We ran HISS on a threefold-coordinated Si atom (two Si neighbors, one Ge neighbor, one dangling bond) near the interface of nitrided SiO$_2$ on Si$_{0.75}$Ge$_{0.25}$(110) strained to the in-plane lattice constant of Si (located in Si$_{0.75}$Ge$_{0.25}$, interface 2 at a distance of 1.0 Å) (remark: one site in one model; one charge is only metastable; the same calculation in HSE06 failed its lab check on Si and SiC) and found that its (+1/0) charge transition level above the VBM of Si$_{0.75}$Ge$_{0.25}$ is -0.09 eV.